Simulation summary

HSE06 predicts that tetragonal Ag2Al2Sr (P4/nmm) (remark: doubtful) has an electronic DOS in a window of about ±0.2 eV centered on the Fermi energy of 0.437 states/eV per atom. PBEsol gives L10 FeNi (P4/mmm) (+1.5% axial strain in the [110] direction) an electronic DOS in a window of about ±0.2 eV centered on the Fermi energy of 0.647 states/eV per atom, an average band velocity magnitude at EF of 4.568 10⁵ m/s, a spin polarization near EF of -30.34 %, a maximum spin magnetic moment on a single atom of 2.554 μ_B, an E(ε) − E(0) of 1.051 meV atom⁻¹ and a uniaxial stress (tension positive) of 2.206 GPa. As measured, unstrained Fe0.5Ni0.5 (alloy, Fm-3m) has an ordered moment of 2.54 μB (single crystal, for Fe, 300 K, disordered, neutron scattering). r2SCAN predicts that γ-TiAl (P4/mmm) has an electronic DOS in a window of about ±0.2 eV centered on the Fermi energy of 0.806 states/eV per atom and an average band velocity magnitude at EF of 4.043 10⁵ m/s. HSE06 predicts that PbGeSi (P-3m1) (+2.4% biaxial strain in the (0001) plane) has an electronic DOS in a window of about ±0.2 eV centered on the Fermi energy of 0.416 states/eV per atom and an average in-plane normal stress (+ tensile, − compressive) of -0.657 GPa. LDA gives tetragonal ordered GaTe0.5S0.5 (P4/mmm) an electronic DOS in a window of about ±0.2 eV centered on the Fermi energy of 0.355 states/eV per atom and an average band velocity magnitude at EF of 8.851 10⁵ m/s. HSE06 gives cubic LiMgPbPt (F-43m) an electronic DOS in a window of about ±0.2 eV centered on the Fermi energy of 0.236 states/eV per atom, an average band velocity magnitude at EF of 11.04 10⁵ m/s, a Voigt–Reuss–Hill shear modulus of 32.60 GPa, an aggregate Young's modulus Y (VRH) of 86.04 GPa, a c11 of 99.07 GPa and a c12 of 69.69 GPa. WC gives WAlO4 (Cmmm) an electronic DOS in a window of about ±0.2 eV centered on the Fermi energy of 0.213 states/eV per atom. AM05 predicts that TiRu5Al4 (P4/mmm) (at 2.5 GPa) has an electronic DOS in a window of about ±0.2 eV centered on the Fermi energy of 0.753 states/eV per atom. PBEsol gives monoclinic MnOsSi2 (P2_1) (at 3 GPa) an electronic DOS in a window of about ±0.2 eV centered on the Fermi energy of 0.617 states/eV per atom, a spin polarization near EF of -35.07 % and a maximum spin magnetic moment on a single atom of 0.772 μ_B. PBEsol predicts that tetragonal RhSnTa4 (I422) has an electronic DOS in a window of about ±0.2 eV centered on the Fermi energy of 0.849 states/eV per atom, a c11 of 266.0 GPa, a c12 of 211.8 GPa, a c13 of 152.0 GPa, a c33 of 332.1 GPa and a c44 of -17.97 GPa. r2SCAN gives Ni5GaP (P4/mmm) (-2% biaxial strain in the (100) plane) an electronic DOS in a window of about ±0.2 eV centered on the Fermi energy of 0.167 states/eV per atom, an E(ε) − E(0) of 9.712 meV atom⁻¹ and an average in-plane normal stress (+ tensile, − compressive) of -7.121 GPa. LDA gives tetragonal AuIn2Ti3 (P4/mmm) (+3% equibiaxial strain in (001)) an electronic DOS in a window of about ±0.2 eV centered on the Fermi energy of 0.961 states/eV per atom. r2SCAN+SOC gives monoclinic Ag3Ga2 (C2/m) an electronic DOS in a window of about ±0.2 eV centered on the Fermi energy of 0.252 states/eV per atom. vdW-DF-cx gives orthorhombic Fe2InY2 (Cmmm) an electronic DOS in a window of about ±0.2 eV centered on the Fermi energy of 0.933 states/eV per atom. SCAN gives tetragonal Al4MgPd5 (P4/mmm) (-3% equibiaxial strain in (100)) an electronic DOS in a window of about ±0.2 eV centered on the Fermi energy of 0.329 states/eV per atom. r2SCAN+rVV10 gives orthorhombic CN2Nb3 (Immm) ([010]–[001] shear strain: +4.5%) an electronic DOS in a window of about ±0.2 eV centered on the Fermi energy of 0.368 states/eV per atom. r2SCAN gives Sc2Pd4ZnIn (R-3m) (-0.75% biaxial strain in the (11-20) plane) an electronic DOS in a window of about ±0.2 eV centered on the Fermi energy of 0.506 states/eV per atom, an E(ε) − E(0) of 1.259 meV atom⁻¹ and an average in-plane normal stress (+ tensile, − compressive) of -1.591 GPa. PBEsol predicts that tetragonal MnMoVW (P4_2/mmc) (+1% axial strain in the [001] direction) has an electronic DOS in a window of about ±0.2 eV centered on the Fermi energy of 0.495 states/eV per atom, an E(ε) − E(0) of 1.782 meV atom⁻¹ and a uniaxial stress (tension positive) of 4.225 GPa. optB88-vdW predicts that Nb3Au (Pm-3n) (+1.5% uniaxial strain along [001]) has an electronic DOS in a window of about ±0.2 eV centered on the Fermi energy of 1.468 states/eV per atom. SG4 gives tetragonal Co2Si2Ta (I4/mmm) (+1.2% equibiaxial strain in (100)) an electronic DOS in a window of about ±0.2 eV centered on the Fermi energy of 0.471 states/eV per atom, an E(ε) − E(0) of 4.084 meV atom⁻¹ and an average in-plane normal stress (+ tensile, − compressive) of 4.447 GPa. BLYP predicts that hexagonal CuHfIn (P-62m) (+1.5% equibiaxial strain in (0001)) has an electronic DOS in a window of about ±0.2 eV centered on the Fermi energy of 0.498 states/eV per atom, an E(ε) − E(0) of 3.380 meV atom⁻¹ and an average in-plane normal stress (+ tensile, − compressive) of 1.730 GPa. HISS gives trigonal Al2C2Cr3Nb (P3m1) (-1% equibiaxial strain in (0001)) (remark: doubtful: the average over energy may be far from the value at the Fermi level itself, and can even change the other way) an electronic DOS in a window of about ±0.2 eV centered on the Fermi energy of 0.253 states/eV per atom. v2-sregTM predicts that tetragonal Fe6GePt (P4/mmm) has an electronic DOS in a window of about ±0.2 eV centered on the Fermi energy of 0.758 states/eV per atom, a spin polarization near EF of -15.49 % and a maximum spin magnetic moment on a single atom of 2.429 μ_B. PBEsol gives orthorhombic AlHg3Sn4 (Cmmm) (at the lattice parameters of In3AlSn4) (remark: doubtful) an electronic DOS in a window of about ±0.2 eV centered on the Fermi energy of 0.468 states/eV per atom. PBEsol+SOC predicts that In3GaO (Pm-3m) (on the lattice of Y3GaO) has an electronic DOS in a window of about ±0.2 eV centered on the Fermi energy of 0.531 states/eV per atom. r2SCAN+SOC predicts that FeMoB2 (Amm2) has an electronic DOS in a window of about ±0.2 eV centered on the Fermi energy of 0.400 states/eV per atom, a maximum spin magnetic moment on a single atom of 2.332 μ_B and a largest magnitude of the atomic orbital moment μL of 0.034 μ_B. SCAN predicts that trigonal C4Nb5Zr (P3m1) has an electronic DOS in a window of about ±0.2 eV centered on the Fermi energy of 0.570 states/eV per atom. PBEsol gives tetragonal InPd2Ti (P4/mmm) an electronic DOS in a window of about ±0.2 eV centered on the Fermi energy of 0.614 states/eV per atom, an average band velocity magnitude at EF of 3.333 10⁵ m/s, a Voigt–Reuss–Hill shear modulus of 36.38 GPa, an aggregate Young's modulus Y (VRH) of 100.8 GPa, a c11 of 175.5 GPa and a c12 of 156.8 GPa. PBEsol predicts that rhombohedral KO2Sm (R-3m) has an electronic DOS in a window of about ±0.2 eV centered on the Fermi energy of 1.584 states/eV per atom, an average band velocity magnitude at EF of 0.528 10⁵ m/s, a spin polarization near EF of 100 % and a maximum spin magnetic moment on a single atom of 5.032 μ_B. LDA (VWN) gives Ti7GaN2 (Fm-3m) an electronic DOS in a window of about ±0.2 eV centered on the Fermi energy of 1.024 states/eV per atom. vdW-DF3-opt2 predicts that trigonal Ba6IrO (P-31m) has an electronic DOS in a window of about ±0.2 eV centered on the Fermi energy of 0.921 states/eV per atom. AM05 predicts that Fe4TiSi3 (P4/mmm) (+1% biaxial strain in the (001) plane) has an electronic DOS in a window of about ±0.2 eV centered on the Fermi energy of 0.260 states/eV per atom.